Simulation summary

Calculations on Zr substituting for Ni in L12 PtNi3 (space group Pm-3m) (1 in 24) with r2SCAN meta-GGA yield a density of states within about 0.4 eV of the Fermi level of 1.112 states/eV per atom, a spin polarisation near the Fermi level of -67.55 %, a net spin moment of the cell of 19.32 μB and a largest spin moment on one atom of 0.882 μB.

With r2SCAN meta-GGA, we obtain for a neutral Ir_Fe center (site 2 of 3) in VFe6Ir (space group P4/mmm, No. 123) (32-atom cell) (remark: doubtful) a density of states within about 0.4 eV of the Fermi level of 0.477 states/eV per atom, a spin polarisation near the Fermi level of -12.72 %, a net spin moment of the cell of 57.91 μB and a largest spin moment on one atom of 2.896 μB.

Calculations on the (110) surface of Sn3AsTe2 (space group I4/mmm) (6.1 Å film) with r2SCAN meta-GGA yield a calculated band gap of 0.0 eV.

With r2SCAN+SOC, we obtain for the (10-11) surface of Ta2N (space group P-31m) (13.4 Å film) a density of states within about 0.2 eV of the Fermi level of 0.470 states/eV per atom.

With r2SCAN meta-GGA, we obtain for the (100) surface of CoNiSi4 (space group Pmmn) (7.5 Å film) a density of states within about 0.2 eV of the Fermi level of 0.397 states/eV per atom.

Calculations on the (110) surface of Sr3CaZn2 (space group P4/mmm) (8.2 Å film) with DFT (PBEsol) yield a work function of 2.8 eV.

With DFT (PBEsol), we obtain for Be2SnGeP4(100) surface (space group I-4, No. 82) (13.2 Å film) (remark: doubtful: the gap is so narrow that the bands may be crossed or inverted) a calculated smallest direct gap of 0.181 eV.

With DFT (PBEsol), we obtain for a neutral v_N center (site 4 of 5) in Zr8C3N5 (space group Cm, No. 8) (48-atom cell) (remark: doubtful) a density of states within about 0.4 eV of the Fermi level of 0.262 states/eV per atom.

With HSE06 hybrid DFT, we obtain for the (100) surface of RbMgAgTe2 (space group I-4m2) (9.0 Å film) an ionization potential of 4.7 eV.

Calculations on CsAgBr3 (space group I4/mmm, No. 139) with DFT (PBEsol) yield a volume of 31 Å³/atom.

With DFT (PBEsol), we obtain for Ir5Al6 (space group Immm) a bulk modulus of 212 GPa.

Calculations on a Cd_In center in LaNiIn (space group P31m, No. 157) (1 in 9) with r2SCAN meta-GGA yield a substitution energy of 0.5 eV.

With r2SCAN meta-GGA, we obtain for a neutral Sn_Sb center in Cu4SnSb (space group F-43m, No. 216) (24-atom cell) a density of states within about 0.4 eV of the Fermi level of 0.307 states/eV per atom.

Calculations on Sr substituting for Rb in Rb2K2CdP2 (space group R-3m) (1 in 8) with TM (remark: doubtful: it includes the strain energy of another functional's geometry) yield a substitution energy of -0.4 eV.

Calculations on FrLuSe2(11-20) surface (space group R-3m, No. 166) (4.1 Å film) with HSE12s yield an electron affinity of 2.1 eV.

Calculations on BaHCl2 (space group P2/m, No. 10) with PET-MAD-S 1.6 (machine-learned potential) yield a bulk modulus of 33 GPa.